First-principles data

When a Cl-for-C substitution next to a vanadium-for-Si substitution in 4H-carborundum (4H polytype, charge +2, spin 1, on the quasi-cubic site of C and the quasi-cubic site of Si, about C3v symmetry, nucleus: Si with 4 C at 1.89 to 1.96 Å, 4.37 Å from the atom with the most spin) is calculated with hybrid DFT (HSE06) (remark: the isotropic part lacks core polarization), the isotropic ²⁹Si hyperfine coupling a is 2.34 MHz and the axial ²⁹Si hyperfine coupling b (A∥ = a + 2b) is 0.26 MHz.